[HSE06//r2SCAN+rVV10] F-covered α-quartz SiO2(0001) (9.7 F nm⁻²) with 0.7 HF nm⁻² adsorbed, reaction HF(g) → HF(surface, split or whole), 1.44 nm^2 surface supercell (remark: not checked against measurements; a rebuilt layer, which a real surface needn't reach): coverage-averaged reaction energy, 0 → this coverage = -0.35 eV
[RPBE//r2SCAN+rVV10] Au(111) slab, initially bare, with F surface coverage of 1.1 atoms per square nanometre, reaction 1/2 F2(g) → F(surface), 0.87 nm^2 surface supercell (remark: r2SCAN+rVV10 missed its lab check): coverage-averaged reaction energy, 0 → this coverage = -1.37 eV